Simulation summary

[HSE06 hybrid DFT] C-type Y₂O₃, Si(Y)–Al(Y) pair, charge 0, spin 1/2, on the Y site with 6 O at a mean 2.28 Å and the Y site with 6 O at a mean 2.28 Å, about C1 symmetry, nucleus: Al with 5 O at 1.84 to 2.08 Å, part of the defect, 5.55 Å from the atom with the most spin (remark: this charge is never the stable one; the isotropic part lacks core polarization): isotropic ²⁷Al hyperfine coupling a = 1.92 MHz, axial ²⁷Al hyperfine coupling b (A∥ = a + 2b) = 0.07 MHz